At the r²SCAN+rVV10 level, iodine substituting for selenium in ordered GeSe0.75S0.25 (space group No. 2) (alloy with ordered site occupancy, 2i crystallographic site with 3 adjacent germanium atoms, 2.57 Å away on average) shows a d_min(I–Ge), q = +1 of 2.83 angstrom, an I displacement from the ideal lattice site, charge state +1 of 0.03 angstrom, a d_min(I–Ge), q = -1 of 2.94 angstrom and an I displacement from the ideal lattice site, charge state -1 of 0.12 angstrom.